We ran DD-PBE0 on HSE06 geometries on the Hf-La pair (HfZr–LaZr) in m-ZrO$_{2}$ (charge 0, spin 1/2, about C1 symmetry, nucleus: Zr with 7 O at 2.03 to 2.33 Å, 3.9 Å from the atom with the most spin) (remark: a lower, rearranged state exists; the isotropic part is numerically unsure by about 3 MHz; the isotropic part lacks core polarization) and found that its ⁹¹Zr Fermi contact term A$_{iso}$ is -4.67 MHz.